At the r²SCAN+rVV10 level, the (101) surface of AgZnGaS3 (P21) shows a surface energy σ of 0.48 J m⁻².
According to r²SCAN, Be₃Se₄Zn (I4̄2m, tetragonal) has a calculated density of 4.58 g/cm^3, a decomposition energy ΔE_d (compound minus competing phases) of 14 meV per atom and a cohesive energy of 3.78 eV per atom.